Simulation summary

According to r²SCAN, Sr2CuAu3Ge4 (No. 115) has a plasma energy ħω_p of 5.04 eV, a root-mean-square Fermi velocity of 7.50 ×10⁵ m/s, a ρ·λ of 15.0 ×10⁻¹⁶ Ω m², a ħω_p,min of 4.24 eV, a largest principal plasma frequency of 5.40 eV and a ρλ product along the best axis of 12.9 ×10⁻¹⁶ Ω m². According to r²SCAN+U+rVV10 shifted to the HSE06 gap, NaTi2I6 (No. 5) has a calculated E_onset − Eg of 0.10 eV, a direct absorption onset at α = 10 μm⁻¹ of 1.14 eV, a direct absorption coefficient at 589 nm of 2.8 per μm and a η_max of an ideal 0.5 μm thick solar cell (direct transitions only) of 22.4 %.